## Sr<sub>3</sub>PbTe<sub>4</sub> (No. 123)
vdW-DF2 results
remark: doubtful: it includes the strain energy of another functional's geometry
heat of formation: -1.48 eV atom⁻¹

## In<sub>5</sub>GaP<sub>3</sub>As<sub>3</sub> (No. 8), neutral vacant In site (site 5 of 5), 36-atom host supercell, chemical potentials taken from the elemental phases
r2SCAN results
remark: doubtful
E<sub>f</sub>: 4.14 eV

## Mg<sub>2</sub>MnPd<sub>3</sub> (No. 164), (10-10) slab, 7.6 Å thick
PBEsol+DMFT results
remark: not the ground state
highest long-lived on-site d-electron moment in the paramagnetic (PM) phase: 3.925 μ_B
highest instantaneous on-site magnetic moment of the d electrons: 3.974 μ_B

## stannite-type Cu2HgSnTe4, substitutional Cl on the Te site, 1 of 16 replaced
PET-MAD-S 1.6 (machine-learned potential) results
ΔE<sub>sub</sub>: -0.29 eV

## SbInSeTe<sub>2</sub> (No. 160), two-dimensional (2D) nanosheet, 1-layer-thick film
r2SCAN+D3(BJ) results
mean nearest-neighbor separation: 2.923 Å
vertical height h between the lowest and highest atoms: 6.787 Å
cell parameter a: 4.182 Å

## Sn3Ge3Si (Cm), neutral Si vacancy (next to 1 Ge, 1 Si and 2 Sn), 42-atom cell, from the pure elements
r2SCAN results
remark: doubtful: a label or description may not fit the structure that was computed
E<sub>f</sub>: 1.88 eV

## NbMo<sub>5</sub>Ir<sub>2</sub> (No. 115), neutral vacant Nb site, supercell of 32 atoms
r2SCAN results
average outward breathing displacement of the defect's nearest neighbours: -0.073 Å
maximum host-atom displacement: 0.158 Å

## LiYS<sub>2</sub> (No. 141), (001) slab, 11.0 Å thick
r2SCAN results
surface formation energy: 0.54 J m⁻²

## Ru<sub>2</sub>Si (No. 62), Ag-for-Si substitution, site fraction 1/8
r2SCAN results
density of states within about 0.4 eV of the Fermi energy: 0.859 states/eV per atom

## Ti3Ir2NiAl3 (P-62m), Si substituting for Al, 1 in 9
PBEsol results
ΔE<sub>sub</sub>: -0.41 eV

## ordered Al<sub>0.25</sub>In<sub>0.75</sub>N (No. 38)
HSE06 results
theoretical energy gap: 1.46 eV

## K<sub>2</sub>Na<sub>2</sub>PdPtAs<sub>4</sub> (No. 12)
WC results
remark: doubtful: it includes the strain energy of another functional's geometry
enthalpy of mixing ΔH<sub>mix</sub> from the Cmcm end members KNaPdAs<sub>2</sub> and KNaPtAs<sub>2</sub>: -2.491 meV atom⁻¹